Computed values

Q: What does HSE06 give for InWO₄(010) surface (space group No. 65) (7.0 Å thick film)?
A: The theoretical band gap is 0.00 eV.

Task: estimate the r2SCAN result for the (001) surface of YRuSn2 (space group Cmcm) (3.7 Å film).
Answer: work function 4.18 eV

Task: estimate the r2SCAN+rVV10 result for a free-standing 2D crystal of PtSn₂Hf₂Se₁₀ (space group No. 8) (2L).
Answer: ionization potential 6.01 eV

Q: What does PBEsol give for AgCuO2 (space group P21/c)?
A: The lattice constant a is 5.814 Å, the lattice constant b is 3.262 Å, the lattice constant c is 5.108 Å, the density is 7.394 g/cm³, the mean distance to the nearest neighbour is 1.918 Å and the β of the conventional cell is 109.4 °.

Q: What does PBEsol give for Ga₃Re(100) surface (space group No. 136) (12.9 Å thick film)?
A: The mean distance to the nearest neighbour is 2.491 Å, the distance between the film's outermost nuclei is 11.81 Å and the shortest distance between two atoms is 2.333 Å.

Q: What does LDA give for Hf substituting for Ta in TaAu5 (space group Amm2) (1 in 6) (remark: doubtful: it includes the strain energy of another functional's geometry)?
A: The substitution energy is -1.33 eV.

Task: estimate the r2SCAN result for SrAs2Se2S2 (space group P1).
Answer: shear modulus (Hill average) 8.79 GPa, Young's modulus (Hill average) 23.14 GPa, energy of mixing from SrAs2S4 and SrAs2Se4 in the P1 structure -3.455 meV/atom, Poisson's ratio (Hill average) 0.316, longitudinal speed of sound in a polycrystal 2.908 km/s and transverse speed of sound in a polycrystal 1.510 km/s

Q: What does r2SCAN give for VTi₂ScO₆ (space group No. 146) (remark: doubtful: the cells may be in different spin or electronic states, so their differences needn't come from the stated change)?
A: The density of states within about 0.4 eV of the Fermi level is 0.456 states/eV per atom and the spin polarisation near the Fermi level is 62.81 %.